- Fe13Si3 (space group Pm-3m, No. 221): r²SCAN formation energy from the elements -0.15 eV atom⁻¹
- C4H6ClN3O4 (space group P21/c): r2SCAN+rVV10 electron occupation of the 2p subshell per carbon atom 2.6, DOS-weighted average of E − E_VBM over occupied C 2p states -5.42 eV, electron occupation of the 1s subshell per hydrogen atom 0.6, DOS-weighted average of E − E_VBM over occupied H 1s states -6.79 eV, electron occupation of the 2p subshell per oxygen atom 4.7, DOS-weighted average of E − E_VBM over occupied O 2p states -3.12 eV
- La3Mg7Pd4 (space group C2/m, No. 12): r²SCAN absorptive part of the interband relative permittivity at 0.5 eV 99, absorptive part of the interband relative permittivity at 0.75 eV 59, absorptive part of the interband relative permittivity at 1 eV 37, absorptive part of the interband relative permittivity at 1.25 eV 31, absorptive part of the interband relative permittivity at 1.5 eV 22, absorptive part of the interband relative permittivity at 2 eV 14
- Fe2I8Mg (space group C2/m, No. 12): r2SCAN+U+rVV10 formation energy from the elements -0.48 eV atom⁻¹